First-principles data

* F-terminated diamond(110)–ZrC interface: r2SCAN specific interface energy γi -3.00 J/m2
* GaN/a-LaSmO₃ interface: dielectric-dependent PBE0 (remark: a learned potential made the glass; 4f levels left out) calculated insulator band gap 5.289 eV